At the DFT-LDA level, the (11-20) surface of Sr2PtNiO6 [R-3] (8.3 Å film) (remark: doubtful) shows a workfunction of 5.63 eV. According to HSE, Mg2PtPd3 (1 0 0) [No. 65] (4.0 Å thin film) has a workfunction of 4.48 eV. At the rVV10 level, a neutral S interstitial in VMo2TaS8 [P-6m2] (36-atom cell) (remark: doubtful: the cells may differ in a second way, such as a distortion that only some of them made, so their differences needn't come from the stated change) shows an electronic density of states near the Fermi level (within about 0.4 eV) of 0.338 states/eV per atom, a spin polarisation of the electronic states near the Fermi level of -14.96 %, a total spin moment ms of the cell of 2.142 μ_B and a largest on-site spin moment of 0.649 μ_B. At the OFR2 level, cobalt substituting for zirconium in cubic BZO [No. 221] (sublattice concentration 1/8) (remark: doubtful: it includes the strain energy of another functional's geometry) shows a ΔE_sub of 8.90 eV. According to GGA-PBEsol, K3RbNa2Ir2Br12 [Cm] has a ρ_calc of 4.106 g/cm³, a mean nearest-neighbour (NN) spacing of 2.706 Å, a lattice constant a of 18.90 Å, a unit-cell edge length b of 7.258 Å, a c of 12.56 Å and an angle between the a and c axes of the conventional cell of 131.6 °. At the GGA-PBEsol level, a neutral missing palladium atom in Y2Pt2Pd4B [No. 139] (cell size N_atoms = 36) shows an electronic density of states near the Fermi level (within about 0.4 eV) of 0.345 states/eV per atom. According to GGA-PBEsol, ScZrTe (0 0 1) [No. 129] (7.9 Å thin film) has an electronic density of states near the Fermi level (within about 0.2 eV) of 1.650 states/eV per atom. According to r²SCAN+D3(BJ)-ATM, BaH2TeO2F4 (1 0 0) [No. 31] (16.4 Å thin film) has an electron affinity χ of 1.81 eV. At the HISS level, the (110) surface of TlInF3 [C2/m] (8.4 Å film) shows an ionisation energy of 6.88 eV. At the r²SCAN level, a neutral missing oxygen atom (next to 2 Mn and 2 Ni) in nickel manganite [No. 74] (cell size N_atoms = 28) shows a total spin moment ms of the cell of 0.000 μ_B and a largest on-site spin moment of 4.459 μ_B. According to GGA-PBEsol, AuCu2Zn [Pmm2] has an electronic density of states near the Fermi level (within about 0.2 eV) of 0.280 states/eV per atom, a ⟨vF⟩ of 9.902 10⁵ m/s, a polycrystalline shear modulus in the Voigt-Reuss-Hill approximation of 37.17 GPa, a VRH-averaged elastic modulus E of 103.2 GPa, a Poisson's ratio (Voigt–Reuss–Hill average) of 0.388 and a polycrystalline longitudinal sound velocity of 4.090 km/s. At the vdW-DF-cx level, the (001) surface of LaYBi [I4/mmm] (8.9 Å film) shows an electronic density of states near the Fermi level (within about 0.2 eV) of 0.945 states/eV per atom. At the r²SCAN level, lead substituting for silicon in BaAu3Si [No. 11] (sublattice concentration 1/6) shows a ΔE_sub of 0.84 eV. According to HSE, ScPd5Ag2 (1 0 0) [No. 139] (9.9 Å thin film) has an electronic density of states near the Fermi level (within about 0.2 eV) of 0.294 states/eV per atom. According to Stillinger-Weber (force field), Cd2HgS2Se (0 1 0) [No. 44] (8.4 Å thin film) has a surface energy of 0.78 J/m2. At the GGA-PBEsol level, Ta3V2Ni [No. 65] shows a mean atomic volume of 14.8 Å3/atom. According to r²SCAN+D3(BJ), the (110) surface of TiVRuSn [F-43m] (4.4 Å film) has a surface energy of 2.24 J/m2. According to r²SCAN-L, P substituting for Se in BeSe [P4/nmm] (1 in 16) (remark: doubtful: it includes the strain energy of another functional's geometry) has a ΔE_sub of 2.36 eV. At the r²SCAN level, Sn5Ge5Si2 [No. 156] shows a lattice constant a of 4.233 Å and a c of 21.08 Å. At the HSE level, BaCuAlSi2 (1 0 0) [No. 119] (6.5 Å thin film) (remark: doubtful: the average over energy may be far from the value at the Fermi level itself, and can even change the other way) shows an electronic density of states near the Fermi level (within about 0.2 eV) of 0.319 states/eV per atom. At the N12 level, nickel substituting for silver (5-fold site) in Sr2PdAg3Sb4 [No. 115] (16.7% Ni-doped) shows an electronic density of states near the Fermi level (within about 0.4 eV) of 0.383 states/eV per atom. At the r²SCAN level, vanadium substituting for niobium in Cu3Nb2O8 [No. 2] (sublattice concentration 1/4) (remark: not the ground state) shows a ΔE_sub of 1.43 eV. At the PET-OMat-S (machine-learned potential) level, iron substituting for cobalt in Co2NiGa3 [No. 123] (sublattice concentration 1/8) shows a ΔE_sub of 0.31 eV. According to GGA-PBEsol, tin substituting for hafnium in rocksalt hafnium monocarbide (sublattice concentration 1/16) has an electronic density of states near the Fermi level (within about 0.4 eV) of 0.158 states/eV per atom. At the GGA-PBEsol level, Sc5BiSe4 (0 0 1) [No. 71] (9.7 Å thin film) shows a workfunction of 3.28 eV. According to WC, a neutral missing lithium atom in KNaLi2S2 [No. 99] (24-atom simulation cell, with respect to the elemental phases) (remark: doubtful: it includes the strain energy of another functional's geometry) has an energy of formation of 3.23 eV. According to TM, cadmium substituting for magnesium in Mg3RhPd2Ga3 [No. 189] (sublattice concentration 1/9) has an electronic density of states near the Fermi level (within about 0.4 eV) of 0.410 states/eV per atom. According to HSE, stannite Cu2CdSiTe4 (1 0 0) (15.2 Å thin film) has a calculated smallest direct gap of 1.254 eV. At the DFT-LDA level, CsRbKCdF5 [No. 44] (remark: doubtful) shows an orientationally averaged effective hole mass (harmonic average) of 1.862 m_0. At the TASK level, YSc2N3 [Cmcm] shows a calculated maximum gap around the Fermi energy of 1.431 eV and a calculated energy gap between occupied and unoccupied states of 1.431 eV. According to SevenNet-0 (machine-learned potential), LuScV3O8 [Cm] (remark: doubtful: the cell and its end members may not have kept one structure) has a mixing enthalpy with respect to C2/m Sc2V3O8 and C2/m Lu2V3O8 of 1.968 meV atom⁻¹. According to MS-B86bl, a thin (001)-oriented layer of Ag8Cu (film thickness ~11 Å, {311}-oriented with respect to the parent cubic axes, Hg in place of the outermost Ag) (remark: doubtful) has a workfunction of 4.16 eV.